{"formula": "B substituting for Ta in amorphous Ta2N", "case": "mean of the per-site values", "xc": "RPBE on r²SCAN geometries", "remark": "not checked against measurements; a learned potential made the glass; some hops don't start from their lowest state; some hops differ from the host atom's; only 2 sites gave a value; sites were chosen for an easy hop of the host's atom", "attractive interaction energy with a neighbouring Ta vacancy (negative if repulsive) [eV]": 0.01, "ΔQ relative to Ta self-diffusion (ΔEm − Eb, vacancy mechanism, Eb > 0 for attraction) [eV]": -0.55}
{"formula": "Ag substituting for Ta in amorphous Ta2N", "case": "mean of the per-site values", "xc": "RPBE on r²SCAN geometries", "remark": "not checked against measurements; a learned potential made the glass; only 1 site gave a value; sites were chosen for an easy hop of the host's atom", "attractive interaction energy with a neighbouring Ta vacancy (negative if repulsive) [eV]": 0.51}
{"formula": "Ir on Ta's site in amorphous Ta2N", "case": "mean over sites", "xc": "RPBE on r²SCAN geometries", "remark": "not checked against measurements; a learned potential made the glass; some hops don't start from their lowest state; some hops differ from the host atom's; only 2 sites gave a value; sites were chosen for an easy hop of the host's atom", "attractive interaction energy with a neighbouring Ta vacancy (negative if repulsive) [eV]": 0.43}
{"formula": "Mo substituting for Ta in amorphous TaB2", "case": "mean of the per-site values", "xc": "r2SCAN meta-GGA", "remark": "not checked against measurements; a learned potential made the glass; sites were chosen for an easy hop of the host's atom", "attractive interaction energy with a neighbouring Ta vacancy (negative if repulsive) [eV]": -0.05, "migration barrier into a neighboring Ta vacancy [eV]": 1.60, "ΔQ relative to Ta self-diffusion (ΔEm − Eb, vacancy mechanism, Eb > 0 for attraction) [eV]": -0.24}
{"formula": "Re substituting for Ta in amorphous Ta36Si14N50", "case": "mean of the per-site values", "xc": "r2SCAN meta-GGA", "remark": "not checked against measurements; a learned potential made the glass; only 1 site gave a value; sites were chosen for an easy hop of the host's atom", "attractive interaction energy with a neighbouring Ta vacancy (negative if repulsive) [eV]": -1.21}
{"formula": "Pt substituting for Ta in amorphous Ta2N", "case": "mean of the per-site values", "xc": "RPBE on r²SCAN geometries", "remark": "not checked against measurements; a learned potential made the glass; some hops differ from the host atom's; only 1 site gave a value; sites were chosen for an easy hop of the host's atom", "attractive interaction energy with a neighbouring Ta vacancy (negative if repulsive) [eV]": 0.34, "ΔQ relative to Ta self-diffusion (ΔEm − Eb, vacancy mechanism, Eb > 0 for attraction) [eV]": -0.55}
{"formula": "Ru substituting for Ta in amorphous Ta50C25N25", "case": "mean of the per-site values", "xc": "PBEsol on r²SCAN geometries", "remark": "not checked against measurements; a learned potential made the glass; sites were chosen for an easy hop of the host's atom", "attractive interaction energy with a neighbouring Ta vacancy (negative if repulsive) [eV]": -0.51}
{"formula": "Ge substituting for Ta in amorphous Ru50Ta50", "case": "mean of the per-site values", "xc": "RPBE on r²SCAN geometries", "remark": "not checked against measurements; a learned potential made the glass; only 1 site gave a value; sites were chosen for an easy hop of the host's atom", "attractive interaction energy with a neighbouring Ta vacancy (negative if repulsive) [eV]": 0.40}
{"formula": "Cu on Ta's site in amorphous Ta4N5", "case": "mean over sites", "xc": "r2SCAN meta-GGA", "remark": "not checked against measurements; a learned potential made the glass; some hops differ from the host atom's; only 2 sites gave a value; sites were chosen for an easy hop of the host's atom", "attractive interaction energy with a neighbouring Ta vacancy (negative if repulsive) [eV]": -0.54}
{"formula": "Si substituting for Ta in amorphous Ru37Ta37N26", "case": "mean of the per-site values", "xc": "PBEsol on r²SCAN geometries", "remark": "not checked against measurements; a learned potential made the glass; some hops differ from the host atom's; only 2 sites gave a value; sites were chosen for an easy hop of the host's atom", "attractive interaction energy with a neighbouring Ta vacancy (negative if repulsive) [eV]": 0.56, "ΔQ relative to Ta self-diffusion (ΔEm − Eb, vacancy mechanism, Eb > 0 for attraction) [eV]": -1.41}
{"formula": "B on Ta's site in amorphous Ru50Ta50", "case": "mean over sites", "xc": "PBEsol on r²SCAN geometries", "remark": "not checked against measurements; a learned potential made the glass; some hops differ from the host atom's; only 1 site gave a value; sites were chosen for an easy hop of the host's atom", "attractive interaction energy with a neighbouring Ta vacancy (negative if repulsive) [eV]": 0.32}
{"formula": "Na substituting for Ta in amorphous Ta2N", "case": "mean of the per-site values", "xc": "PBEsol on r²SCAN geometries", "remark": "not checked against measurements; a learned potential made the glass; only 1 site gave a value; sites were chosen for an easy hop of the host's atom", "attractive interaction energy with a neighbouring Ta vacancy (negative if repulsive) [eV]": 1.77}
{"formula": "Ru on Ta's site in amorphous TaB2", "case": "mean over sites", "xc": "RPBE on r²SCAN geometries", "remark": "not checked against measurements; a learned potential made the glass; sites were chosen for an easy hop of the host's atom", "attractive interaction energy with a neighbouring Ta vacancy (negative if repulsive) [eV]": -0.02, "migration barrier into a neighboring Ta vacancy [eV]": 0.99, "ΔQ relative to Ta self-diffusion (ΔEm − Eb, vacancy mechanism, Eb > 0 for attraction) [eV]": -0.83}
{"formula": "Cu on Ta's site in amorphous Ru37Ta37N26", "case": "mean over sites", "xc": "PBEsol on r²SCAN geometries", "remark": "not checked against measurements; a learned potential made the glass; some hops don't start from their lowest state; some hops differ from the host atom's; only 2 sites gave a value; sites were chosen for an easy hop of the host's atom", "attractive interaction energy with a neighbouring Ta vacancy (negative if repulsive) [eV]": -0.38, "ΔQ relative to Ta self-diffusion (ΔEm − Eb, vacancy mechanism, Eb > 0 for attraction) [eV]": -0.86}